Simulation summary

tetragonal P42/nmc Hf0.5Zr0.5O2 with Y and P substituting 9.38% and 9.38% of the cations, respectively, stress-free, one quasi-random Hf13Zr13Y3P3O64 cell by LDA (remark: the same calculation in r2SCAN+rVV10 missed its lab check) → mean static permittivity (at fixed strain) 31.6, lowest principal static permittivity (at fixed strain) 23.1, middle principal static permittivity (at fixed strain) 29.8, highest principal static permittivity (at fixed strain) 42.1
gas-phase dissociation AlMeBr2 → AlBr2 + CH3 by r²SCAN-D4//ωB97X-D3(BJ) (remark: not checked against measurements) → bond dissociation energy at 0 K 3.21 eV
polar Pca2₁ phase of Hf0.5Zr0.5O2 with 6.25 cat.% La and 6.25 cat.% P, stress-free, one quasi-random Hf14Zr14La2P2O64 cell by PBEsol (remark: not checked against measurements; the polar phase is strongly distorted; a more distorted form of the stress-free polar phase is lower) → lattice constant a 5.302 Å, lattice constant b 5.071 Å, lattice constant c 5.108 Å
gaseous MoOCl(NEtMe)⁻, anion of: chloro(ethylmethylamido)oxomolybdenum by ωB97M-V//ωB97X-D3(BJ) → ground-state spin multiplicity 2